DFT results

Task: estimate the r2SCAN on HSE06 geometries result for a defect pair of a C-for-N substitution and a S-for-N substitution in wurtzite AlN (No. 186) (charge +1, spin 1/2, about Cs symmetry, nucleus: Al with 4 N at 1.88 to 1.90 Å, 4.76 Å from the atom with the most spin, mean of 2 alike) (remark: the isotropic part lacks core polarization).
Answer: isotropic ²⁷Al hyperfine coupling a 4.42 MHz and axial ²⁷Al hyperfine coupling b (A∥ = a + 2b) 1.10 MHz